Computed values

When Ag31Pb2Cu16O4(PO4)15 [P1] is calculated with DFT (r2SCAN), the density is 6.27 g/cm3, the E$_{hull}$ (compound itself excluded from the hull) is 97 meV per atom and the cohesive energy per atom is 4.25 eV atom⁻¹. When the (01-11) surface of Ac4O5Te [P-3m1] is calculated with DFT (r2SCAN), the surface energy per unit area is 0.63 J/m². We ran DFT (r2SCAN) on double perovskite Ca$_{2}$AlNbO$_{6}$(112) surface and found that its surface energy per unit area is 1.51 J/m². When a neutral O monovacancy (V$_{\mathrm{O}}$) in orthorhombic NiRh$_{3}$O$_{8}$ [Fmmm] (O-rich limit) is calculated with r2SCAN+U, the formation enthalpy is 0.57 eV.